Formula	System	Method	Remark	Result
InGaZnO4 in the R3m structure with 25% Tl occupancy of the In positions (dopant density 3.1×10²¹ cm⁻³)	crystal with Ga and Zn in separate layers, periodic array of neutral dopants, at the undoped r2SCAN lattice, no spin-orbit coupling	TASK on r2SCAN geometries	not checked against measurements	calculated band gap of the undoped host 2.669 eV; calculated gap between the doped cell's filled and empty bands (at the sampled k-points) 2.240 eV
GaAs (F-43m) with Bi on 3.12% of the As sites (6.9×10²⁰ cm⁻³)	periodic array of neutral dopants, at the undoped r2SCAN lattice, no spin-orbit coupling	TASK on r2SCAN geometries	not checked against measurements	calculated band gap of the undoped host 1.550 eV; calculated gap between the doped cell's filled and empty bands (at the sampled k-points) 1.456 eV
zinc-blende SiC (3C, F-43m) with 6.25% As substitution on the Si sublattice (3.0×10²¹ dopants/cm³)	periodic array of neutral dopants, at the undoped r2SCAN lattice, no spin-orbit coupling	r2SCAN	not checked against measurements	calculated band gap of the undoped host 1.720 eV
As-doped Ge (Fd-3m, 3.4×10²⁰ cm⁻³, 0.781 at.% substitutional As)	periodic array of neutral dopants, at the undoped r2SCAN lattice, no spin-orbit coupling, conduction band edge taken at L	HSE06 on r2SCAN geometries	not checked against measurements; the band edge that is followed isn't the host's outermost in this method	calculated band gap of the undoped host 0.736 eV
P-4m2 Si3Ge doped with 1.5×10²¹ cm⁻³ In (4.17% of the Si sites)	ordered alloy, periodic array of neutral dopants, site beside 2 Si and 2 Ge, at the undoped r2SCAN lattice, site symmetry mm2, no spin-orbit coupling	HSE06 on r2SCAN geometries	not checked against measurements	calculated band gap of the undoped host 0.905 eV
SiGe (F-43m) with In on 6.25% of the Ge sites (1.5×10²¹ cm⁻³)	ordered alloy, periodic array of neutral dopants, at the undoped r2SCAN lattice, no spin-orbit coupling	r2SCAN	not checked against measurements	calculated band gap of the undoped host 0.774 eV
3C-SiC (F-43m) with In on 3.7% of the Si sites (1.8×10²¹ cm⁻³)	periodic array of neutral dopants, at the undoped r2SCAN lattice, no spin-orbit coupling	r2SCAN	not checked against measurements	calculated band gap of the undoped host 1.720 eV
SnO2 (P42/mnm) with Ge on 4.17% of the Sn sites (1.1×10²¹ cm⁻³)	periodic array of neutral dopants, at the undoped r2SCAN lattice, no spin-orbit coupling	r2SCAN	not checked against measurements	calculated band gap of the undoped host 1.787 eV; calculated gap between the doped cell's filled and empty bands (at the sampled k-points) 1.651 eV
2H-WS2 (space group P63/mmc) with Br replacing 1% of the S atoms (3.7×10²⁰ cm⁻³)	bulk layered crystal, periodic array of neutral dopants, at the undoped r2SCAN+rVV10 lattice, no spin-orbit coupling	LAK on r2SCAN+rVV10 geometries	not checked against measurements	calculated band gap of the undoped host 1.193 eV
antimony-doped 3C-SiC (F-43m) with [Sb_C] = 7.6×10²⁰ cm⁻³ (1.56% of that sublattice)	periodic array of neutral dopants, at the undoped r2SCAN lattice, no spin-orbit coupling	TASK on r2SCAN geometries	not checked against measurements	calculated band gap of the undoped host 1.990 eV
zinc-blende SiC (3C, F-43m) with 3.7% In substitution on the C sublattice (1.8×10²¹ dopants/cm³)	periodic array of neutral dopants, at the undoped r2SCAN lattice, no spin-orbit coupling	HSE06 on r2SCAN geometries	not checked against measurements	calculated band gap of the undoped host 2.224 eV; calculated change in the band gap on doping (between the host-like band edges) 0.281 eV
GaAs (F-43m) with O on 6.25% of the As sites (1.4×10²¹ cm⁻³)	periodic array of neutral dopants, at the undoped r2SCAN lattice, no spin-orbit coupling	TASK on r2SCAN geometries	not checked against measurements	calculated band gap of the undoped host 1.537 eV
Cd-substituted ZnO (P63mc, Zn-site dopant fraction 2.78%, dopant concentration 1.2×10²¹ cm⁻³)	periodic array of neutral dopants, at the undoped r2SCAN lattice, no spin-orbit coupling	TASK on r2SCAN geometries	not checked against measurements	calculated band gap of the undoped host 2.069 eV; calculated gap between the doped cell's filled and empty bands (at the sampled k-points) 2.008 eV
In2O3 (space group Ia-3) with 6.25% of the In atoms replaced by Ti (1.9×10²¹ cm⁻³)	periodic array of neutral dopants, site beside 6 O, at the undoped r2SCAN lattice, site symmetry 2, no spin-orbit coupling	HSE06 on r2SCAN geometries	not checked against measurements	calculated band gap of the undoped host 2.587 eV
InGaZnO4 in the R3m structure with 11.1% Ti occupancy of the Ga positions (dopant density 1.4×10²¹ cm⁻³)	crystal with Ga and Zn in separate layers, periodic array of neutral dopants, at the undoped r2SCAN lattice, no spin-orbit coupling	HSE06 on r2SCAN geometries	not checked against measurements	calculated band gap of the undoped host 2.995 eV
P6_3mc GaN with a substitutional Cd_Ga concentration of 9.2×10²⁰ cm⁻³ (2.08% of Ga sites)	periodic array of neutral dopants, at the undoped r2SCAN lattice, no spin-orbit coupling	LAK on r2SCAN geometries	not checked against measurements	calculated band gap of the undoped host 2.700 eV
F-43m InAs containing 6.6×10²⁰ cm⁻³ of Ge_In defects (3.7% of In sites)	periodic array of neutral dopants, at the undoped r2SCAN+rVV10 lattice, no spin-orbit coupling	HSE06 on r2SCAN geometries	not checked against measurements	calculated band gap of the undoped host 0.399 eV
F-43m SiGe containing 3.7×10²⁰ cm⁻³ of Al_Si defects (1.56% of Si sites)	ordered alloy, periodic array of neutral dopants, at the undoped r2SCAN lattice, no spin-orbit coupling	LAK on r2SCAN geometries	not checked against measurements	calculated band gap of the undoped host 1.111 eV
ZnO (P63mc) with Al on 6.25% of the Zn sites (2.6×10²¹ cm⁻³)	periodic array of neutral dopants, at the undoped r2SCAN lattice, no spin-orbit coupling	r2SCAN	not checked against measurements	calculated band gap of the undoped host 1.232 eV
Sb-substituted Si3Ge (P-4m2, 2.08% of Si atoms replaced, dopant density 7.5×10²⁰ cm⁻³)	ordered alloy, periodic array of neutral dopants, site beside 2 Si and 2 Ge, at the undoped r2SCAN lattice, site symmetry mm2, no spin-orbit coupling	HSE06 on r2SCAN geometries	not checked against measurements	calculated band gap of the undoped host 0.908 eV
crystalline SiGe (F-43m) containing 6.25 Sn_Si impurities per hundred Si sites (1.5×10²¹ cm⁻³)	ordered alloy, periodic array of neutral dopants, at the undoped r2SCAN lattice, no spin-orbit coupling	r2SCAN	not checked against measurements	calculated band gap of the undoped host 0.774 eV; calculated gap between the doped cell's filled and empty bands (at the sampled k-points) 0.720 eV
Fd-3m Si with [In_Si] = 1.5×10²¹ cm⁻³ (3.12% of lattice sites)	periodic array of neutral dopants, at the undoped r2SCAN lattice, no spin-orbit coupling	r2SCAN	not checked against measurements	calculated band gap of the undoped host 0.779 eV
4H-SiC (P63mc) with a substitutional Ge concentration of 3.0×10²¹/cm³ (6.25% of C lattice sites)	periodic array of neutral dopants, site beside 4 Si (hexagonal), at the undoped r2SCAN lattice, site symmetry 3m, no spin-orbit coupling	HSE06 on r2SCAN geometries	not checked against measurements	calculated band gap of the undoped host 3.137 eV
P6_3mc GaN with a substitutional Sn_Ga concentration of 9.2×10²⁰ cm⁻³ (2.08% of Ga sites)	periodic array of neutral dopants, at the undoped r2SCAN lattice, no spin-orbit coupling	TASK on r2SCAN geometries	not checked against measurements	calculated band gap of the undoped host 2.979 eV
Si3Ge (P-4m2) with Sn on 12.5% of the Ge sites (1.5×10²¹ cm⁻³)	ordered alloy, periodic array of neutral dopants, at the undoped r2SCAN lattice, no spin-orbit coupling	TASK on r2SCAN geometries	not checked against measurements	calculated band gap of the undoped host 0.756 eV; calculated gap between the doped cell's filled and empty bands (at the sampled k-points) 0.669 eV